| Formula | Symmetry | System | Theory | Remark | Result |
|---|---|---|---|---|---|
| MgHg3ZnTe5 | Cm | - | r²SCAN | - | calculated highest occupied to lowest unoccupied eigenvalue gap 0.195 eV |
| TaNb$_2$Al(110) surface | P4/mmm | 9.5 Å slab | rev-vdW-DF2 | - | vacuum work function 5.06 eV |
| Cd2Hg2Zn3Te7 | Cm | Bi substituting for Te (site 2 of 7), 1 in 21 | GGA-PBEsol | - | substitution energy 1.61 eV |
| IrPtNi$_2$Al$_4$(100) surface | I4mm | 8.1 Å slab | MACE-MPA-0 (machine-learned potential) | - | surface energy per unit area 1.46 J/m^2 |
| Cu$_2$ZnSiSSe$_3$(010) surface | Cm | 15.4 Å slab | TM | - | electron affinity χ 4.15 eV |
| Ga$_2$Al$_2$BN$_5$ | Imm2 | - | HSE | - | formation energy -0.86 eV atom⁻¹ |
| TaNi$_2$Te$_3$ | - | substitutional Pd on the Ni site (9-fold site) in a sheet, site fraction 1/12 | v2-sregTM | doubtful: the result may have an error that comes from the set-up or the analysis | vacuum work function 4.67 eV |
| ZrSn$_3$SSe$_7$ | P1 | substitutional Cl on the Se site (site 1 of 7), site fraction 1/14 | HSE06+D3(BJ) | doubtful | net spin magnetisation per cell 0.000 μ_B; largest atomic spin magnetic moment 0.000 μ_B |
| Ta$_2$As$_3$P | C2/m | substitutional Sb on the As site (8-fold site), site fraction 1/18 | HSE | - | mean density of states in a window of roughly ±0.4 eV centred on E$_F$ 0.085 states/eV per atom |
| Ti$_4$Ru(10$\bar{1}$0) surface | R$\bar{3}$m | 8.9 Å slab | r²SCAN | - | surface energy per unit area 2.42 J/m^2 |
| CoPd$_4$Al$_5$(110) surface | P4/mmm | 8.5 Å slab | HISS | - | magnetization M 0.16 Bohr magnetons per atom |
| (100) PtK2RbO4 surface | I-4m2, #119 | 9.5 Å film | r²SCAN | - | vacuum work function 4.55 eV |
| FeBi$_2$O$_6$ | P4$_2$/mnm | - | AM05 | - | mean density of states in a window of roughly ±0.4 eV centred on E$_F$ 0.339 states/eV per atom; spin polarisation near the Fermi level -1.80 %; largest atomic spin magnetic moment 3.579 μ_B |
| Sr$_8$TeSe$_3$H$_8$ | C2/m | - | HSE | - | Te–neighbour distance averaged over the 20 closest atoms 3.688 angstrom; Se–neighbour distance averaged over the 20 closest atoms 3.672 angstrom |
| Ti$_4$Ag$_3$ | I4/mmm | substitutional Hf on the Ti site (site 1 of 2), site fraction 1/20 | MS0 | - | mean density of states in a window of roughly ±0.4 eV centred on E$_F$ 0.585 states/eV per atom |
| Li4TeO5 | P-1 | - | HSE | - | calculated widest band gap in the vicinity of the Fermi level 5.058 eV; calculated highest occupied to lowest unoccupied eigenvalue gap 5.058 eV |
| MgCdZnSe$_3$(10$\bar{1}$0) surface | P6$_3$mc | 10.8 Å slab | GAM | - | ionization potential (IP) 5.62 eV |
| WNi$_2$(110) surface | Immm | 10.6 Å slab | PET-OMat-S (machine-learned potential) | - | surface energy per unit area 2.46 J/m^2 |
| Zr$_2$WVC$_4$(11$\bar{2}$0) surface | R3m | 6.3 Å slab | GGA-PBEsol | - | calculated band gap 0.00 eV |
| Ba$_4$Zn$_3$Ge | Pmm2 | neutral Zn on the Ge site, supercell size: 32 atoms, reference: pure elements | HSE | doubtful: it includes the strain energy of another functional's geometry | E$_{form}$ 0.67 eV |
| Zr$_4$CuSe$_4$S$_4$(001) surface | F$\bar{4}$3m | 15.6 Å slab | TM | - | mean density of states in a window of roughly ±0.2 eV centred on E$_F$ 0.257 states/eV per atom |
| Ti$_4$WC$_4$N | R$\bar{3}$m | neutral W vacancy, 40 atoms per supercell | SG4 | - | mean density of states in a window of roughly ±0.4 eV centred on E$_F$ 0.278 states/eV per atom |
| TiAg4 | I4/m | - | SevenNet-l3i5 (machine-learned potential) | without LO-TO splitting | maximum zone-center phonon frequency (no LO-TO splitting) 175 cm⁻¹ |
| HfAuN(10$\bar{1}$1) surface | R$\bar{3}$m | 12.1 Å slab | HSE | doubtful: the cells may differ in a second way, such as a distortion that only some of them made, so their differences needn't come from the stated change | calculated band gap 0.59 eV |